DFT results

* atomic F adsorbed on Si(100)-(2×1), with one F on each dimer atom, coverage of 0.85 nm⁻²: r2SCAN+rVV10 (remark: a bond of the surface opens) change in vacuum level on adsorption -0.11 eV, adsorbate magnetic moment, Hirshfeld spin analysis, magnitude 0.03 μB
* Si₂H₆ on the AlN(0001) surface with 3/4 ML NH₂ and 1/4 ML NH₃ on the top Al atoms, molecularly adsorbed at 1.00 per nm²: r2SCAN+rVV10 (remark: the slab has an unscreened polarization field) change in vacuum level on adsorption 0.14 eV
* C₂H₂ on 2×1-reconstructed Si₀.₅Ge₀.₅(100) with both atoms of each dimer capped by one H, molecularly adsorbed at 0.82 per nm²: r2SCAN+rVV10 (remark: one random arrangement of the alloy; at best metastable, as a reacted form is lower in r2SCAN+rVV10) change in vacuum level on adsorption -0.02 eV